DFT results

BaGa2HfO6 [P4/mmm]
functional: mBJ
harmonic mean of the directional hole effective masses: 1.408 m₀

In3AlP3As [P3m1]
functional: DFT (PBEsol)
average electron effective mass: 0.07 m₀

GeSi7C2 [Imm2]
functional: r²SCAN+SOC
density of electronic states g(E) within roughly 0.2 eV on either side of the Fermi level: 0.051 states/eV per atom

Hf7AlN2 [Fm-3m], constrained to the Ti7AlN2 lattice
functional: BEEF-vdW
density of electronic states g(E) within roughly 0.2 eV on either side of the Fermi level: 0.690 states/eV per atom
VRH shear modulus G: 133.2 GPa
polycrystalline Young's modulus (Hill): 352.9 GPa
elastic stiffness constant C11: 561.2 GPa
elastic stiffness constant C12: 224.7 GPa
elastic stiffness constant C44: 113.8 GPa